With MACE-MPA-0 (machine-learned potential), we obtain for SmCoSi (space group P4/nmm) an atomic volume of 19 Å^3/atom.

With PET-OMAD-S (machine-learned potential), we obtain for AgBi (space group Pmma) an atomic volume of 24 Å^3/atom.

Calculations on a sheet of Mg2Ga2S5 with r²SCAN+D3(BJ) yield a calculated band-gap energy of 2.0 eV.

With HSE06+D3, we obtain for Ge2InGaBi2Se2 (space group P3m1) (superlattice period 2 + 2) a calculated band-gap energy of 0.7 eV.

With mTASK, we obtain for Y2N (space group P63mc) a N(E) within ~0.4 eV of EF of 0.594 states/eV per atom.

Calculations on Nb5V5Pd2 (space group Pmmm) (1 + 1 superlattice) with OFR2 yield an atomic volume of 15 Å^3/atom.

Calculations on Zn2Cd2S2SeTe (space group C2) (superlattice period 1 + 1) with SevenNet-0 (machine-learned potential) yield a VRH shear modulus G of 15.06 GPa, a Hill Young's modulus EH of 41.02 GPa, a maximum zone-centre vibrational frequency of the computational cell of 243.2 cm-1, a Hill-averaged Poisson ratio of 0.362, a longitudinal sound speed in the polycrystalline material of 3.742 km/s and a polycrystalline transverse sound velocity of 1.740 km/s.

Calculations on CaIrO3 (space group Cmcm) with OFR2 (remark: doubtful: it includes the strain energy of another functional's geometry) yield a ΔEf of -1.8 eV/atom.

Calculations on LiHg2InS4 (space group I-4) with MACE-MPA-0 (machine-learned potential) yield a VRH shear modulus G of 16.64 GPa, a Hill Young's modulus EH of 43.90 GPa, a C11 of 50.19 GPa, a C12 of 36.05 GPa, a C13 of 34.45 GPa and a C33 of 53.58 GPa.

With GGA-PBEsol, we obtain for CaZnP (space group C2/m) a ΔEf of -0.8 eV/atom.

Calculations on Cr6SnGe (space group P-3m1) (2 + 2 superlattice) with PET-OMat-S (machine-learned potential) yield a VRH shear modulus G of 66.55 GPa, a Hill Young's modulus EH of 176.2 GPa, a Hill-averaged Poisson ratio of 0.324, a longitudinal sound speed in the polycrystalline material of 5.697 km/s, a polycrystalline transverse sound velocity of 2.907 km/s and a θD from elastic constants of 409.6 K.

Calculations on HfPdNiGa (space group F-43m) with HSE06 yield a calculated band-gap energy of 0.0 eV.

Calculations on Sr2CaMgPb2 (space group Pmc21) (superlattice period 1 + 1) with r²SCAN yield a ΔEf of -0.7 eV/atom.

With r²SCAN+D3(BJ), we obtain for AuO (space group C2/m) (remark: doubtful: two programs disagree under rev-vdW-DF2) a cell parameter a of 6.385 Å.

Calculations on SrPtSnSiGe (space group P4mm) (superlattice period 2 + 2) with GGA-PBEsol yield a N(E) within ~0.4 eV of EF of 0.290 states/eV per atom.

Calculations on Ba2Sr2SbBiO (space group Cm) (superlattice period 2 + 2) with HSE06 yield an atomic volume of 34 Å^3/atom.

With r²SCAN, we obtain for VB (space group Pnma) a density of 5.686 g cm⁻³, a mean nearest-neighbor separation of 2.008 Å, a cell parameter a of 5.653 Å, a b-axis lattice constant of 2.968 Å, a lattice parameter c of 4.299 Å and a mean interatomic distance between vanadium and its 7 nearest neighbouring atoms of 2.248 Å. Experiment gives VB (CrB type, Cmcm) a density of 5.44 g/cm³ (pycnometry).

Calculations on Sr4AgAuO4F2 (space group C2/m) with HISS+SOC yield a calculated band-gap energy of 4.3 eV.

Calculations on Sc3Sb2Te (space group P-3m1) with PET-OMAD-S (machine-learned potential) yield a ΔEf of -1.1 eV/atom.

Calculations on Ba2SrMgSe2S2 (space group Pm) (3 + 3 superlattice) with vdW-DF2 yield a calculated band-gap energy of 2.0 eV.

Calculations on IrSnPb (space group P4/mmm) (superlattice period 2 + 2) with mBEEF yield a ΔEf of -0.1 eV/atom.

With r²SCAN, we obtain for Fe3CuBi4Te4 (space group Pm) (remark: not the ground state) a ΔEf of 0.2 eV/atom.

With LDA (VWN), we obtain for Ba4Sr6PdPt (space group Pmmm) (superlattice period 1 + 1) a N(E) within ~0.4 eV of EF of 1.040 states/eV per atom.

With GGA-PBEsol, we obtain for ZrNbFe (space group P4/mmm) (1 + 1 superlattice) a ΔEf of -0.1 eV/atom.

Calculations on NiPtCu6 (space group I4mm) (superlattice period 1 + 1) with GGA-PBEsol yield a reflectance (589 nm) of 65.72 %, an index of refraction at 589 nm of 2.196, a k at 589 nm of 3.926, an index of refraction at 193 nm of 1.223 and a k at 193 nm of 1.777.

Calculations on Sr2MgH6 (space group P-3m1) with HSE06 (remark: doubtful) yield a hole effective mass (harmonic mean over directions) of 0.846 m₀.

Calculations on LaNiGe2 (space group Cmcm) with mBEEF yield a calculated band-gap energy of 0.0 eV.

With GGA-PBEsol, we obtain for CsRbC2N2 (space group Pc) (superlattice period 2 + 2) a hole effective mass (harmonic mean over directions) of 2.697 m₀, a VRH shear modulus G of 5.66 GPa, a Hill Young's modulus EH of 15.23 GPa, a median energy of optical excitations of 10.07 eV, a Hill-averaged Poisson ratio of 0.347 and a longitudinal sound speed in the polycrystalline material of 2.710 km/s.

Calculations on Y2TaNbO8 (space group I-4) (superlattice period 1 + 1) with GGA-PBEsol (remark: doubtful) yield a hole effective mass (harmonic mean over directions) of 1.933 m₀.

With GGA-PBEsol, we obtain for Ti2Ir2SiGe (space group Pmn21) an atomic volume of 15 Å^3/atom.

With r²SCAN, we obtain for Mn2FeGa (space group P4/mmm) (remark: doubtful: it relaxed to a cell whose proportions differ from the given one's by over 8%) an atomic volume of 13 Å^3/atom.

Calculations on cubic antiperovskite Sr3SiO (space group Pm-3m) with MACE-MPA-0 (machine-learned potential) yield a Hill-averaged Poisson ratio of 0.188, a longitudinal sound speed in the polycrystalline material of 4.830 km/s, a polycrystalline transverse sound velocity of 2.995 km/s and a θD from elastic constants of 333.1 K.